Simulation summary

With GGA-PBEsol, we obtain for randomly placed H atoms on N sites in HfN (Fm$\bar{3}$m, no. 225) (12% of N sites, equivalent to 5.8 per 100 total lattice sites) a typical H–H nearest-neighbor distance of 3.22 Å, a typical distance d(H–N) to the closest N atom of 3.15 Å, a typical distance d(H–Hf) to the closest Hf atom of 2.22 Å, a typical N–N nearest-neighbor distance of 3.14 Å, a typical distance d(N–Hf) to the closest Hf atom of 2.22 Å and a typical Hf–Hf nearest-neighbor distance of 3.14 Å.

Calculations on randomly placed interstitial H atoms in W (Im$\bar{3}$m, no. 229) (12.0 defects per 100 lattice sites) with GGA-PBEsol yield a typical H–H nearest-neighbor distance of 2.97 Å, a typical distance d(H–W) to the closest W atom of 1.83 Å and a typical W–W nearest-neighbor distance of 2.69 Å.

Calculations on randomly placed interstitial H atoms in Al$_3$Sc (Pm$\bar{3}$m, no. 221) (12.0 per 100 lattice sites, initial site selected by a machine-learning potential) with GGA-PBEsol (remark: the interstitials may not be on their most stable site) yield a typical H–H nearest-neighbor distance of 2.95 Å, a typical distance d(H–Sc) to the closest Sc atom of 1.92 Å, a typical distance d(H–Al) to the closest Al atom of 1.83 Å, a typical Sc–Sc nearest-neighbor distance of 4.07 Å, a typical distance d(Sc–Al) to the closest Al atom of 2.84 Å and a typical Al–Al nearest-neighbor distance of 2.81 Å.

Calculations on randomly placed H atoms on C sites in TiC (Fm$\bar{3}$m, no. 225) (6% of C sites, equivalent to 2.9 per 100 total lattice sites) with GGA-PBEsol yield a typical H–H nearest-neighbor distance of 4.50 Å, a typical distance d(H–C) to the closest C atom of 2.99 Å, a typical distance d(H–Ti) to the closest Ti atom of 2.21 Å, a typical C–C nearest-neighbor distance of 3.02 Å, a typical distance d(C–Ti) to the closest Ti atom of 2.12 Å and a typical Ti–Ti nearest-neighbor distance of 2.98 Å.

Calculations on randomly placed interstitial H atoms in MoSi$_2$ (I4/mmm, no. 139) (3.2 defects per 100 lattice sites) with GGA-PBEsol yield a typical H–H nearest-neighbor distance of 4.87 Å, a typical distance d(H–Mo) to the closest Mo atom of 1.84 Å, a typical distance d(H–Si) to the closest Si atom of 1.80 Å, a typical Mo–Mo nearest-neighbor distance of 3.20 Å, a typical distance d(Mo–Si) to the closest Si atom of 2.58 Å and a typical Si–Si nearest-neighbor distance of 2.57 Å.

With GGA-PBEsol, we obtain for randomly placed interstitial H atoms in Mo (Im-3m) (3.0 per 100 lattice sites) a typical H–H nearest-neighbor distance of 4.91 Å, a typical distance d(H–Mo) to the closest Mo atom of 1.83 Å and a typical Mo–Mo nearest-neighbor distance of 2.69 Å.

Calculations on randomly placed interstitial H atoms in CoSi (P213) (6.2 per 100 lattice sites) with GGA-PBEsol yield a typical H–H nearest-neighbor distance of 2.88 Å, a typical distance d(H–Co) to the closest Co atom of 1.65 Å, a typical distance d(H–Si) to the closest Si atom of 2.07 Å, a typical Co–Co nearest-neighbor distance of 2.70 Å, a typical distance d(Co–Si) to the closest Si atom of 2.31 Å and a typical Si–Si nearest-neighbor distance of 2.66 Å.

Calculations on randomly placed interstitial H atoms in Cu (Fm$\bar{3}$m, no. 225) (2.9 defects per 100 lattice sites) with GGA-PBEsol yield a typical H–H nearest-neighbor distance of 3.80 Å, a typical distance d(H–Cu) to the closest Cu atom of 1.81 Å and a typical Cu–Cu nearest-neighbor distance of 2.50 Å.

With GGA-PBEsol, we obtain for randomly placed interstitial H atoms in WSi2 (I4/mmm) (3.2 per 100 lattice sites) a typical H–H nearest-neighbor distance of 4.22 Å, a typical distance d(H–W) to the closest W atom of 1.85 Å, a typical distance d(H–Si) to the closest Si atom of 1.80 Å, a typical W–W nearest-neighbor distance of 3.21 Å, a typical distance d(W–Si) to the closest Si atom of 2.58 Å and a typical Si–Si nearest-neighbor distance of 2.58 Å.

With GGA-PBEsol, we obtain for randomly placed interstitial H atoms in RhAl (Pm-3m) (2.8 per 100 lattice sites) a typical H–H nearest-neighbor distance of 4.51 Å, a typical distance d(H–Al) to the closest Al atom of 2.13 Å, a typical distance d(H–Rh) to the closest Rh atom of 1.65 Å, a typical Al–Al nearest-neighbor distance of 2.95 Å, a typical distance d(Al–Rh) to the closest Rh atom of 2.56 Å and a typical Rh–Rh nearest-neighbor distance of 2.96 Å.

Calculations on randomly placed H atoms on N sites in W$_2$N (I4$_1$/amd, no. 141) (36% of N sites, equivalent to 12.0 per 100 total lattice sites) with GGA-PBEsol yield a typical H–H nearest-neighbor distance of 2.81 Å, a typical distance d(H–N) to the closest N atom of 2.91 Å, a typical distance d(H–W) to the closest W atom of 2.01 Å, a typical N–N nearest-neighbor distance of 2.81 Å, a typical distance d(N–W) to the closest W atom of 2.08 Å and a typical W–W nearest-neighbor distance of 2.74 Å.

With GGA-PBEsol, we obtain for randomly placed interstitial H atoms in Ru (P6$_3$/mmc, no. 194) (3.1 defects per 100 lattice sites) a typical H–H nearest-neighbor distance of 4.64 Å, a typical distance d(H–Ru) to the closest Ru atom of 1.92 Å and a typical Ru–Ru nearest-neighbor distance of 2.62 Å.

Calculations on randomly placed H atoms on N sites in Mo$_2$N (I4$_1$/amd, no. 141) (19% of N sites, equivalent to 6.2 per 100 total lattice sites) with GGA-PBEsol (remark: the perfect host distorts too; even the perfect host changes shape in PBEsol, so it may not keep this structure) yield a typical H–H nearest-neighbor distance of 3.92 Å, a typical distance d(H–N) to the closest N atom of 2.89 Å, a typical distance d(H–Mo) to the closest Mo atom of 1.97 Å, a typical N–N nearest-neighbor distance of 2.83 Å, a typical distance d(N–Mo) to the closest Mo atom of 2.09 Å and a typical Mo–Mo nearest-neighbor distance of 2.74 Å.

With GGA-PBEsol, we obtain for randomly placed interstitial H atoms in CoSi$_2$ (Fm$\bar{3}$m, no. 225) (12.1 defects per 100 lattice sites) (remark: not fully relaxed) a typical H–H nearest-neighbor distance of 3.35 Å, a typical distance d(H–Co) to the closest Co atom of 1.47 Å, a typical distance d(H–Si) to the closest Si atom of 1.96 Å, a typical Co–Co nearest-neighbor distance of 3.68 Å, a typical distance d(Co–Si) to the closest Si atom of 2.28 Å and a typical Si–Si nearest-neighbor distance of 2.59 Å.

Calculations on randomly placed H atoms on N sites in ZrN (Fm$\bar{3}$m, no. 225) (12% of N sites, equivalent to 5.8 per 100 total lattice sites) with GGA-PBEsol yield a typical H–H nearest-neighbor distance of 3.24 Å, a typical distance d(H–N) to the closest N atom of 3.20 Å, a typical distance d(H–Zr) to the closest Zr atom of 2.26 Å, a typical N–N nearest-neighbor distance of 3.20 Å, a typical distance d(N–Zr) to the closest Zr atom of 2.25 Å and a typical Zr–Zr nearest-neighbor distance of 3.17 Å.

Calculations on randomly placed interstitial H atoms in IrAl (Pm$\bar{3}$m, no. 221) (2.8 defects per 100 lattice sites) with GGA-PBEsol yield a typical H–H nearest-neighbor distance of 5.44 Å, a typical distance d(H–Al) to the closest Al atom of 2.11 Å, a typical distance d(H–Ir) to the closest Ir atom of 1.71 Å, a typical Al–Al nearest-neighbor distance of 2.95 Å, a typical distance d(Al–Ir) to the closest Ir atom of 2.56 Å and a typical Ir–Ir nearest-neighbor distance of 2.96 Å.

With GGA-PBEsol, we obtain for randomly placed H atoms on C sites in WC (P-6m2) (5.9 per 100 lattice sites, or 12% of the C sites) a typical H–H nearest-neighbor distance of 2.99 Å, a typical distance d(H–C) to the closest C atom of 2.65 Å, a typical distance d(H–W) to the closest W atom of 2.03 Å, a typical C–C nearest-neighbor distance of 2.83 Å, a typical distance d(C–W) to the closest W atom of 2.17 Å and a typical W–W nearest-neighbor distance of 2.82 Å.